When willemite-II Si3N4 [I-43d] (+3.38% shear strain between [001] and [110]) is calculated with PBE, the computed band gap is 3.83 eV. When unstrained Si3N4 (amorphous) is measured, the band gap is 5.0 eV (298 K).

When NaLiNb<sub>2</sub>O<sub>6</sub> [R3] (+1% uniaxial strain along [0001]) is calculated with PET-OMAD-S+D3(BJ) (machine-learned potential), the volume is 11.1 Å³/atom.

When CdPbPF [P-6m2] (on the lattice of CdHgPF) is calculated with PW91, the density of states within about 0.2 eV of the Fermi level is 0.365 states/eV per atom and the mean Fermi velocity is 7.751 10⁵ m/s.

We ran LDA on B2 nickel monoaluminide (on the lattice of RuAl) and found that its mean distance to the nearest neighbour is 2.558 Å and its mean distance from the Ni site to its 8 nearest neighbours is 2.558 Å.